First-principles data

the reaction AlH2(N(CH3)3)* → AlH(N(CH3)3)* + H* on Al/Cu-terminated θ-CuAl2(101) was studied in RPBE//rev-vdW-DF2 (remark: this method puts whole depositions too far uphill), where its energy change of the surface reaction, each species adsorbed on its own equals -0.21 eV.

gaseous Pt(MeCp)HMe2 (name: hydridodimethyl(methylcyclopentadienyl)platinum) was studied in binary-encounter-Bethe (BEB) theory on G0W0 levels//ωB97X-D3(BJ) (remark: not checked against measurements), where its σ$_{ion}$ (total, electron impact, 10 eV) equals 0.760 Å², its σ$_{ion}$ (total, electron impact, 12 eV) equals 2.25 Å², its σ$_{ion}$ (total, electron impact, 15 eV) equals 5.59 Å², its σ$_{ion}$ (total, electron impact, 20 eV) equals 12.2 Å², its σ$_{ion}$ (total, electron impact, 30 eV) equals 21.4 Å² and its σ$_{ion}$ (total, electron impact, 50 eV) equals 28.4 Å².

Within CCSD(T) with measured sublimation enthalpies and rev-vdW-DF2's formation energy of the solid, the reaction MoCl$_{4}$(g) + 10 SiH$_{2}$Cl$_{2}$(g) → MoSi$_{2}$(s) + 8 SiHCl$_{3}$(g) + 6 H$_{2}$(g), per MoCl$_{4}$ consumed is found to have a heat of reaction at 298 K (ΔH) of -6.07 eV.

cubic BN (F-43m) with Se on 3.12% of the N sites (2.7×10²¹ cm⁻³) (periodic array of neutral dopants, at the undoped r2SCAN lattice, no spin-orbit coupling) was studied in TASK on r2SCAN geometries (remark: the same calculation in HSE06 missed its lab check), where its m*$_{e}$,opt of the undoped host in the RBA at matched carrier density equals 0.420 m₀ and its unscreened plasma frequency ħω_p (rigid-band model of the undoped host, same electron density) equals 2.95 eV.

Within r2SCAN on HSE06 geometries, a $\mathrm{Ag_{Al}}$ center in α-aluminum(III) oxide (#167) (charge +1, spin 1/2, about C1 symmetry, nucleus: O with 3 Al at 1.87 to 1.99 Å and 1 Ag at 1.97 Å, 1.97 Å from the atom with the most spin, mean of 2 alike) (remark: in a test radical the isotropic part was over 25% off the all-electron value) is found to have an a$_{iso}$(¹⁷O) of -18.4 MHz and a ¹⁷O anisotropic HFCC A$_{aniso}$ (A∥ = A$_{iso}$ + 2A_aniso) of -8.30 MHz.

Within HSE06 ΔSCF on r2SCAN+rVV10 geometries, a C atom (in C10H18HfNO; bonded to H, 2 C and Hf; one of 5 alike) of the adsorbed product of the step O-Hf(C5H5)(NMe2)2* + iPrOH → O-Hf(C5H5)(NMe2)(OiPr)* + HNMe2 (earlier: HfCp(NMe2)3 binds at O-H and loses NMe2 as HNMe2) on silanol-terminated SiO$_{2}$ (α-cristobalite, (101) face) with 4.9 single ≡Si–OH sites per nm² (surface coverage 0.61 nm⁻²) (remark: not checked against measurements; the product may have lower forms) is found to have a C 1s BE shift from gas-phase CpHf(NMe2)3 (reference atom: C bonded to H, 2 C and Hf) of 0.29 eV.

An In atom (bonded to 4 O at 2.06 to 2.15 Å) in amorphous In-Ga-Zn-O (In:Ga:Zn = 10:1:1) (melt-quench model no. 6, without defects) was studied in r2SCAN with semicore states (remark: such values missed their lab check, which had only other elements; a learned potential made the glass), where its ¹¹⁵In quadrupolar coupling constant C_Q equals 346 MHz.

Within LAK on r2SCAN geometries, a Ga atom (bonded to 4 O; 3.81 Å from the defect) at interstitial H (charge +1; as a hydroxyl; nearest metals In at 2.7 Å, Zn at 2.9 Å, In at 3.0 Å, Zn at 3.0 Å and In at 3.0 Å) in amorphous In-Ga-Zn-O (In:Ga:Zn = 2:2:1) (remark: such values missed their lab check; a learned potential made the glass; includes a lasting rearrangement of the glass; the sign means little, as η is near 1) is found to have a C_Q (e²qQ/h) of ⁷¹Ga of 15.8 MHz.